First-principles data

According to r2SCAN, Al1 N1 in P63mc (hexagonal wurtzite, tensile loading parallel to [10-10], cell otherwise free to deform) has a lateral strain normal to both the tensile axis and [-12-10] at 15% elongation of -5.2 % and a lateral strain normal to both the tensile axis and [-12-10] at 15.6% elongation of -6.7 %.

According to r2SCAN, Al1 Ni1 in Pm-3m (compression ∥ [111], all other σij = 0) (remark: past the first instability in r2SCAN) has a transverse strain ε_[1-10] under an applied compressive strain of 24% of 5.4 %, a transverse strain ε_[1-10] under an applied compressive strain of 26% of 6.0 %, a transverse strain ε_[1-10] under an applied compressive strain of 28% of 6.8 % and a transverse strain ε_[1-10] under an applied compressive strain of 30% of 7.5 %.